[PET-MAD corrected by r2SCAN] cubic OsRuSi2 [Fm-3m], temperature: 1600: CTE anisotropy Δα (max − min over a, b and c) between 300 K and 1600 K, from MD using a DFT-corrected force field = 0.0 ppm/°C